DFT results

| compound | space group | method | result |
|---|---|---|---|
| Rb4YNp3S8 | R-3m | r2SCAN+rVV10 | shortest Y–S bond length 2.78 angstrom; shortest Np–S bond length 2.82 angstrom; shortest Rb–S bond length 3.31 angstrom |
| NH4Sn(C2O4)F | P2_1/c | r2SCAN+rVV10 | shortest N–H bond length 1.03 angstrom; shortest C–O bond length 1.23 angstrom; shortest H–F bond length 1.77 angstrom; shortest Sn–F bond length 2.06 angstrom |
| AmSiF7 | P2_1 | DFT (r2SCAN) | shortest Si–F bond length 1.68 angstrom; shortest Am–F bond length 2.28 angstrom |
| MnRh14Zn | Amm2 | DFT (r2SCAN) | shortest Mn–Rh bond length 2.67 angstrom; closest Rh–Rh contact distance 2.67 angstrom; shortest Rh–Zn bond length 2.67 angstrom |
| Ba6Y2Fe4O15 | P2/c | r2SCAN+U | shortest Fe–O bond length 1.84 angstrom; shortest Y–O bond length 2.23 angstrom; shortest Ba–O bond length 2.53 angstrom |
| Y2PtGeSi | C2/m | DFT (r2SCAN) | shortest Pt–Si bond length 2.46 angstrom; closest Ge–Ge contact distance 2.62 angstrom; shortest Y–Pt bond length 2.97 angstrom; shortest Y–Ge bond length 2.98 angstrom |
| Rb3HTe | Pm-3m | r2SCAN+rVV10 | shortest Rb–H bond length 2.77 angstrom; shortest Rb–Te bond length 3.92 angstrom |
| Mn6O11F | Amm2 | r2SCAN+U | shortest Mn–O bond length 1.84 angstrom; shortest Mn–F bond length 1.96 angstrom |
| rossite (CaV2O6·4H2O) | - | DFT (r2SCAN) | shortest O–H bond length 0.96 angstrom; shortest V–O bond length 1.63 angstrom; shortest Ca–O bond length 2.39 angstrom |
| VFeIrZn | F-43m | DFT (r2SCAN) | shortest Fe–Zn bond length 2.57 angstrom; shortest V–Fe bond length 2.57 angstrom; shortest V–Ir bond length 2.57 angstrom |
| RbSrAlF6 | Imma | DFT (r2SCAN) | shortest Al–F bond length 1.78 angstrom; shortest Sr–F bond length 2.35 angstrom; shortest Rb–F bond length 2.77 angstrom |
| LiYOSe | P4/nmm | DFT (r2SCAN) | shortest Y–O bond length 2.24 angstrom; shortest Li–Se bond length 2.52 angstrom |